First-principles data

LaPt3P (P4mm, #99); PBEsol; room-temperature resistivity: 37.0 micro-ohm cm
ordered Ba0.5Sr0.5Au (P4/mmm, #123); PBEsol; room-temperature resistivity: 21.3 micro-ohm cm
LuScTe (P4/nmm, #129); PBEsol; room-temperature resistivity: 39.2 micro-ohm cm
CaYPtGa (Amm2); PBEsol; room-temperature resistivity: 58.3 micro-ohm cm
ordered Hf0.5Zr0.5N (I41/amd, #141); PBEsol; room-temperature resistivity: 12.0 micro-ohm cm
MgSc2Ir (Fm-3m, #225); r2SCAN; room-temperature resistivity: 46.3 micro-ohm cm
Ag5Sn (C2, #5); PBEsol; room-temperature resistivity: 9.1 micro-ohm cm
CdZr3N (Pmmm, #47); PBEsol; room-temperature resistivity: 37.3 micro-ohm cm
TaAu3Zn2 (P4/mmm, #123); r2SCAN; room-temperature resistivity: 12.2 micro-ohm cm
CoCuSn2 (P-3m1, #164); r2SCAN; room-temperature resistivity: 12.1 micro-ohm cm
ScTa2Al4 (I4/mmm); r2SCAN; room-temperature resistivity: 19.9 micro-ohm cm
Zn2Pt5Cu (I4/mmm, #139); PBEsol; room-temperature resistivity: 10.5 micro-ohm cm